Simulation summary

Formula & Symmetry & Case & Functional & Remark & ²⁷Al Fermi contact coupling A$_{iso}$ [MHz] & b(²⁷Al) = (A$_{∥}$ − A$_{iso}$)/2 [MHz] \\
\hline
aluminum nitride & - & Mg–Y complex (MgAl–YAl), charge 0, spin 1/2, about Cs symmetry, nucleus: Al with 4 N at 1.87 to 1.90 Å, 4.52 Å from the atom with the most spin, mean of 2 alike & r2SCAN on HSE06 geometries & the isotropic part lacks core polarization & 0.97 & 1.36 \\
alpha-Al2O3 & R-3c & Ga on Al's site next to Y on Al's site, charge +1, spin 1/2, about C1 symmetry, nucleus: Al with 6 O at 1.84 to 1.98 Å, 1.87 Å from the atom with the most spin & HSE06 & the isotropic part lacks core polarization & -20.3 & 0.91 \\